crystal; symmetry; case; theory; remark; result; measured
K3Mg2CdF9; P-3m1; -; PET-MAD-S 1.6 (machine-learned potential); -; "S-wave velocity of the polycrystalline material 3.238 km s⁻¹; Debye temperature from elastic constants 447.6 K"; -
delta-WN; -; -; r2SCAN; doubtful: it includes the strain energy of another functional's geometry; formation enthalpy -0.2 eV atom⁻¹; formation enthalpy -24.5 kJ/mol (δ, WC-type, 298 K)
orthorhombic ZnGeN2; Pna21; (100) slab, 8.3 Å thick; revPBE; -; conduction band minimum below the vacuum level 4.3 eV; -
C2 Ge1 Si2 Sn1; P3m1; (11-20) slab, 3.5 Å thick; MACE-MPA-0 (machine-learned potential); -; surface formation energy 0.7 J m-2; -